Computed values

Crystal	Space group	Case	Functional	Remark	Result
hafnium(IV) oxide	Pca2₁, #29	tungsten incorporated on the hafnium sublattice (W_Hf), charge +1, spin 1/2, about C1 symmetry, nucleus: W with 7 O at 1.93 to 2.20 Å, part of the defect and with the most spin	PBEsol on HSE06 geometries	the electron may be partly the host's own	net spin on the atom (in its Voronoi cell) 0.691 electrons
amorphous In-Ga-Zn oxide (In:Ga:Zn = 1:2:1)	-	O atom (of a hydroxyl; neighbours In at 2.17 Å (which has 5 O), In at 2.26 Å (6 O), Zn at 2.26 Å (5 O); H at 0.971 Å; 0.97 Å from the defect) at interstitial H (charge +1; as a hydroxyl; nearest metals In at 2.6 Å, Zn at 2.7 Å, In at 2.8 Å, Zn at 2.9 Å and In at 3.0 Å)	r2SCAN with a full core hole	such values missed their lab check; a learned potential made the glass	shift of the onset of the O K-edge absorption (relative to the same atom without the defect) 2.14 eV; shift of the centroid of the O K-edge absorption (relative to the same atom without the defect) 0.73 eV
bare β-Ga2O3(010)	-	ligand transfer O* + COF2 → O-COF* + F*, which hands F to a top Ga atom (originally bonded to 3 O), 1.37 nm² cell	RPBE//r2SCAN+rVV10	not checked against measurements; the surface is metastable, as it has a lower form	adsorption energy before reaction (negative if bound) 0.02 eV; reaction energy (from the separated reactants to the product) -2.58 eV
cobalt metal	Fm3̄m, #225	Ti_Co-O_i pair, 108-site supercell, pair separation 1.89 Å, 4 common host neighbors, O coordinated by 5 Co	r²SCAN	not checked against measurements; r2SCAN overstates cobalt's moment	binding energy (positive if they attract) 0.906 eV
amorphous Co₅₀Ta₅₀ (a-Co₅₀Ta₅₀)	-	melt-quenched, collinear ferromagnetic initialisation	LDA on PBEsol geometries	a learned potential made the glass	density of states at the Fermi level 0.99 states/(eV atom)
non-crystalline Ga-Zn oxide of metal composition Ga:Zn = 1:1	-	O atom (bonded to 2 Ga and 1 Zn; 2.66 Å from the defect) at an O vacancy holding two H (charge +2; as one H on metal and a hydroxyl; the missing O was bonded to 2 Ga and 1 Zn; nearest metals Ga at 1.7 Å, Ga at 1.9 Å, Zn at 2.3 Å, Zn at 2.7 Å and Ga at 3.4 Å)	r²SCAN	not checked against measurements; a learned potential made the glass; without the cell's charged background, about 0.2 eV higher per unit of positive charge; with the core hole its sign may differ	initial-state O 1s binding-energy shift (relative to its element's mean in the defect-free film) 0.33 eV; initial-state O 1s binding-energy shift (relative to the same atom without the defect) 0.26 eV
perovskite SrTiO3 with 4 Ba for Sr in 8 formula units	-	one quasi-random cell, (111) film at 0% biaxial strain, space group Cc, pseudocubic axes a ≤ b ≤ c	GGA-PBEsol	the same calculation in PBEsol on the r2SCAN+rVV10 structure missed its lab check; for one orientation of the dopants	optical permittivity along a 6.13; optical permittivity along b 6.08; optical permittivity along c 6.08
product complex of the gas-phase ligand exchange Ni(acac)2 + Al(CH3)2Cl → Ni(acac)Cl + Al(acac)(CH3)2	-	triplet; acac: acetylacetonate	ωB97X-D3(BJ)	-	Ni-O distance (bond that the reaction breaks) 1.99 Å; Ni-O Mayer bond order (bond that the reaction breaks) 0.72; Al-Cl distance (bond that the reaction breaks) 3.80 Å; Al-Cl Mayer bond order (bond that the reaction breaks) 0.07; Ni-Cl distance (bond that the reaction forms) 2.24 Å; Ni-Cl Mayer bond order (bond that the reaction forms) 0.74
bare (110) surface of RuO₂	-	ordered monolayer of the phosphonic acid C12H27O3P (R-PO(OH)2 → RPO3H* + H*, R = dodecyl, H* on a surface anion)	optB88-vdW on rev-vdW-DF2 geometries	not checked against measurements; r2SCAN+rVV10's magnetism here may be an artefact; a small difference, which magnifies errors; at one density or more, a proton has passed between the heads, so the equation gives their average form; at one density or more, without spin, though the layer may be magnetic	reaction energy per added molecule (on going from 2.55 to 3.40 per nm², negative if favourable) -3.2 eV
CCHC on N/Rh(111) at an N precoverage of 6.0 atoms/nm²	-	slab area 1.01 × 10⁻¹⁴ cm² per cell	RPBE//rev-vdW-DF2	the same calculation in rev-vdW-DF2 missed its lab check on clean surfaces; the layer has a lower arrangement that the search missed	formation energy (against CH4(g) and H2(g)) 5.86 eV; change in adsorption energy from the clean surface (positive if weaker) 0.97 eV
HCOOH* → CHOH* + O* on Ru(101̄5) with 2.4 nm⁻² of preadsorbed N,N'-dimethylacetamidinate	-	1.69 nm² cell, Me-amd: N,N'-dimethylacetamidinate	harmonic transition-state theory on rev-vdW-DF2	this method missed its lab check on clean surfaces' barriers; any barrier to entering the layer is left out	log10 of the reaction probability per collision from the gas (300 °C, if the layer doesn't block it) -2.4
the reaction AlCpI2* → AlCpI* + I* on Al-terminated NiAl(100)	-	-	RPBE//rev-vdW-DF2	-	energy of the transition state relative to the gas-phase reactant -1.69 eV
hydroxylated monoclinic ZrO2(001), with 7.5 bridging OH per nm²	-	reaction O-Zr(NMe2)3* + H2O → O-Zr(NMe2)2(OH)* + HNMe2 (co-reactant's ligand exchange; following O-H* + Zr(NMe2)4 → O-Zr(NMe2)3* + HNMe2; the grafted Zr is bonded to two O and one OH of the surface), 1.07 nm² cell	r2SCAN+rVV10	-	H-N distance at the transition state (a bond that the reaction forms) 1.56 Å; Zr-O distance at the transition state (a bond that the reaction forms) 2.32 Å; O-H distance at the transition state (a bond that the reaction breaks) 1.07 Å; Zr-N distance at the transition state (a bond that the reaction breaks) 2.23 Å
single Al adatom on clean GaAs(110)	-	-	rev-vdW-DF2	the same calculation in r2SCAN+rVV10 missed its lab check on metal adatoms	adsorption energy from the free atom (negative if bound) -2.161 eV
amorphous In-Ga-Zn-O (In:Ga:Zn = 1:1:2)	-	O atom (bonded to 2 In, 1 Ga and 1 Zn; 3.11 Å from the defect) at an O vacancy (charge 0; the missing O was bonded to 1 In, 1 Ga and 2 Zn; nearest metals Zn at 1.8 Å, In at 1.9 Å, Zn at 1.9 Å, Ga at 2.5 Å and Zn at 3.4 Å)	r²SCAN	such values missed their lab check; a learned potential made the glass	quadrupole coupling C_Q of ¹⁷O -2.27 MHz; field-gradient asymmetry η 0.76
θ-tantalum(III) nitride	-	molybdenum–vacancy defect pair (Mo_Ta–V_Ta), at the lowest point of the migration energy curve	RPBE	not checked against measurements	local moment on the solute 0.0 μB; change in the total moment from the defect 0.5 μB
(Mg, Nb) co-doped monoclinic HfO₂ (P21/c) with 6.25% Mg and 12.5% Nb on the cation sites	-	stress-free, Hf₂₆Nb₄Mg₂O₆₄ SQS supercell, one configuration	DFT-LDA	not checked against measurements	mean optical permittivity 5.15
the aqueous cleavage of the Sn-O bond of Sn(OH)3-OSn(OH)3 (a cluster model of SnO2) by H3PO4	-	2 further explicit waters, etchant at 1 mol/L, a path on which the metal first binds the new group	ωB97M-V/SMD//B3LYP-D4	this method missed its lab check; the change with temperature is unreliable; rough, as its top isn't a saddle; the metal has fewer neighbors than in many solids, so may react far more easily than its film; the metal may hold too few waters; ωB97M-V's barriers on metals are below measured ones; forms with a further bridge, which can be much lower, were left out	Gibbs energy barrier at 80 °C (largest rise from the reactants or any minimum reached first) 51.8 kJ/mol; log10 of the Eyring rate per bond in s⁻¹ (80 °C, 1 mol/L of etchant) 5.2; Gibbs energy barrier at 160 °C (largest rise from the reactants or any minimum reached first) 51.7 kJ/mol; log10 of the Eyring rate per bond in s⁻¹ (160 °C, 1 mol/L of etchant) 6.7
vertical stack of monolayer Bi₂Se₃ (top) and polar monolayer α-In₂Se₃ (bottom)	-	1x1 on 1x1, misfit strain in the polar layer, difference between its polarization states, P toward Bi₂Se₃ minus P away	rev-vdW-DF2	not checked against measurements	change in the electrostatic potential step (vacuum above minus below) 2.085 V
amorphous As2Se3	-	one triplet O2 molecule, at one cell's lowest site, centred 2.81 Å from the nearest atom of the undisturbed glass, closest contact O to Se 3.37 Å, at rest	r2SCAN+rVV10	a learned potential made the glass; the search can miss sites where the gas takes an electron or reacts	Bader charge of the molecule -0.06 e; share of the free molecule's spin that stays on it 0.99; bond length in the molecule 1.228 Å; largest displacement of an atom of the glass 2.70 Å; strain energy of the glass 0.08 eV; strain energy that stays once the gas is removed 0.07 eV
ferroelectric LiTaO3	R3c	Pt on Ta's site	HSE	a further charge may be stable	lowest stable charge -3 e
Ir(111) (clean surface)	-	ordered monolayer of the thiol C11H24OS (R-SH → RS* + ½ H2, R = 11-hydroxyundecyl), packing density 4.49 molecules/nm², 2 per supercell	optB88-vdW on rev-vdW-DF2 geometries	not checked against measurements; a thicker slab probably binds a little more strongly	reaction energy per molecule (from the uncoated surface and the gas, negative if favourable) -3.01 eV
bilayer of SnSSe (S-Sn-Se from the bottom) on SnSSe (Se-Sn-S from the bottom) sliding from AcB CbA to AcB AcB stacking	-	stacking written from the bottom layer up, anion sites capitalized	r2SCAN+rVV10	not checked against measurements	peak interlayer shear stress (out of AcB AcB stacking) 433 MPa
a single W adatom on Al(111) with Si in a quarter of its top layer	-	-	r2SCAN+rVV10	not checked against measurements; a lower route may have been missed; the adatom is metastable, as it's lower once it enters or rearranges the surface; it may sink or react before it hops; the added element's arrangement is assumed	hopping diffusion barrier in the easiest direction 1.264 eV; barrier for exchange with a surface atom 0.110 eV
CoSi₂(111) (bare, Si-Co-Si termination)	-	C atom (bonded to H and 2 C; one of 3 alike) of intact adsorbed NiCp2, adsorbed at a surface density of 0.91 × 10¹⁴ per cm²	RPBE ΔSCF on r2SCAN+rVV10 geometries	its lab check passed, but had no case like this; partly dissociated, with a bond stretched by over 18%	core-level C 1s binding energy (from the Fermi level, calibrated to one measured line) 283.72 eV
borophosphosilicate glass with three B and two P to 14 Si (modelled as Si28B6P4O75)	-	reaction P=O + H2 → P(H)-OH of one molecule with one P=O bond, at one 1.45 Å bond picked as typical, with the attacked P bonded to O at 1.45, O at 1.56, O at 1.56 and O at 1.58 Å, and the double bond's O to 1 P	transition-state theory on r2SCAN+rVV10	not checked against measurements; the glass is a bond-switching model; no tunnelling or back reaction	log10 of the prefactor in s⁻¹ (including the zero-point term, 25 °C) 13.4; log10 of the rate constant in s⁻¹ (once the molecule is beside the bond, 400 °C) -1.2; log10 of the rate per bond in s⁻¹ (in equilibrium with the gas at 1 bar, 400 °C) -10.0; log10 of the prefactor in s⁻¹ (including the zero-point term, 400 °C) 12.8; log10 of the rate constant in s⁻¹ (once the molecule is beside the bond, 900 °C) 4.5; log10 of the rate per bond in s⁻¹ (in equilibrium with the gas at 1 bar, 900 °C) -2.9
TiTaN2	I41/amd	H trapped at a vacancy of Ti	r²SCAN	not checked against measurements; the real crystal is probably full of vacancies, unlike this ideal one	log10 of the vacancies per host atom needed to trap half of the H (100 °C) -13.9; log10 of the vacancies per host atom needed to trap half of the H (400 °C) -7.9; log10 of the vacancies per host atom needed to trap half of the H (800 °C) -5.1
iridium monosilicide	Pnma, #62	magnesium incorporated on the iridium sublattice (Mg_Ir)	optB86b-vdW on r2SCAN geometries	not checked against measurements	solution energy (against bulk Mg and bulk Ir) 0.54 eV
amorphous Al2O3 on amorphous InGaZnO4	-	O atom (bonded to 1 W at 1.78 Å and 2 Zn at 2.07 to 2.30 Å; bonded to the added W; 5.3 Å into the amorphous InGaZnO4 from the interface) at W on Ga's site with added H (charge +4; 6.7 Å into the amorphous InGaZnO4 from the interface) in a stack	PBEsol ΔSCF on HSE06 geometries	atoms' shifts narrowly missed their lab check; one small model of the interface; includes a wider rearrangement of the stack	core-level O 1s binding-energy shift (relative to the mean line inside the amorphous InGaZnO4 without the defect) 1.18 eV; initial-state part of the O 1s shift (relative to the mean line inside the amorphous InGaZnO4 without the defect) 1.30 eV; final-state (screening) part of the O 1s shift (relative to the mean line inside the amorphous InGaZnO4 without the defect) -0.12 eV
gaseous CH3CH2N(CH3)CH3	-	10 Pa diluted in 100 Pa N₂	unimolecular rate theory on CCSD(T)//PBE0-D3(BJ)	the same calculation in ωB97M-V missed its lab check on main-group rates	log10 of an upper bound on the total one-step unimolecular decomposition rate in s⁻¹ (100 °C) -24.7; log10 of an upper bound on the total one-step unimolecular decomposition rate in s⁻¹ (200 °C) -15.5; log10 of an upper bound on the total one-step unimolecular decomposition rate in s⁻¹ (300 °C) -9.3; log10 of an upper bound on the total one-step unimolecular decomposition rate in s⁻¹ (400 °C) -4.9; temperature at which an upper bound on the total one-step unimolecular decomposition rate reaches 0.01 s⁻¹ 490 °C
zinc-blende gallium(III) antimonide	F4̄3m, #216	silver incorporated on the gallium sublattice (Ag_Ga), μ_i = μ_i(pure element) for every species	rev-vdW-DF2 with HSE06 band edges	an unsure finite-size correction; not checked against measurements	formation energy with Fermi level in mid gap 1.35 eV; most stable charge with Fermi level in mid gap -2 e
amorphous SiO₂ surface carrying 4.1 × 10¹⁴ OH/cm²	-	band of the Si-O stretch of OH bonded to Si (mixed with the antisymmetric Si-O stretch of O bonded to two Si; the lower in wavenumber of 2 such; 2 modes per cell) at the reacting site after the step O-H* + O-SiMe2(NMe2)* → (O)2SiMe2* + HNMe2 (earlier: SiMe2(NMe2)2 binds at O-H and loses NMe2 as HNMe2), computational cell 1.5 nm² in area	r2SCAN+rVV10	not checked against measurements; one small patch, and a learned potential made the glass; the product may have lower forms	infrared intensity (per cell, field normal to the surface) 110 km/mol